First-principles data

According to r2SCAN+rVV10, the (101) face of orthorhombic LaSeCl (space group Pnma, No. 62) (Cl-terminated, with La beneath) has a surface energy of 0.7 J/m².